Computed values

compound; space group; case; functional; remark; result
triclinic CaGe₂O₅; -; point defect Zn_Ge (site 3 of 3), 1-in-8 replacement; DFT (r2SCAN); -; "total spin moment ms of the cell 2 μB; largest local spin magnetic moment μ_spin 0.451 μB"
stannite copper cobalt tin selenide; -; point defect Zn_Cu, 1-in-8 replacement; hybrid DFT (HSE06); doubtful; "total spin moment ms of the cell 0.000 μB; largest local spin magnetic moment μ_spin 2.496 μB"
CoAl; P3m1; Cu substituting for Co (site 2 of 4), 25% Cu; DFT (PBEsol); doubtful; total spin moment ms of the cell 2.558 μB
AlN (aluminum nitride); -; vanadium substituting for Al, 1-in-36 replacement; DFT (r2SCAN); -; "total spin moment ms of the cell 2 μB; largest local spin magnetic moment μ_spin 1.574 μB"
Hf₃Zr₂Se₁₀; -; point defect V_Se⁰ (site 3 of 5) in a sheet, supercell size: 30 atoms; MS1; doubtful: the moment doesn't fit the electron count, so bands are partly filled on this k-mesh; "total spin moment ms of the cell 0.671 μB; largest local spin magnetic moment μ_spin 0.085 μB"
W₃MoS₄Te₄; -; point defect I_S (site 2 of 2) in a sheet, 1-in-12 replacement; r2SCAN+D3(BJ); -; "total spin moment ms of the cell 1 μB; largest local spin magnetic moment μ_spin 0.269 μB"
SnAu₂F₈; -; point defect Hg_Au in a sheet, 1-in-6 replacement; DFT (r2SCAN); -; "total spin moment ms of the cell 1 μB; largest local spin magnetic moment μ_spin 0.362 μB"
ScSi₂TaO₈; I4̄, #82; point defect Hf_Sc, 1-in-4 replacement; DFT (PBEsol); -; "total spin moment ms of the cell 1 μB; largest local spin magnetic moment μ_spin 0.128 μB"